Calculated properties

Formula & Symmetry & Method & Result \\
\hline
BaLaCu$_2$O$_6$ & Fm$\bar{3}$m & r2SCAN & shear modulus 92 GPa; Young's modulus 234 GPa \\
BaCdO$_2$ & Pnma & HSE06 & formation energy -1.8 eV per atom \\
ordered BaAlGe$_{0.75}$Si$_{0.25}$ & P$\bar{6}$m2 & r²SCAN+rVV10 & magnetic moment 0.0 μB per atom \\
CoPt$_2$RhO$_5$ & Imm2 & r²SCAN+U & volume 12 Å³ per atom \\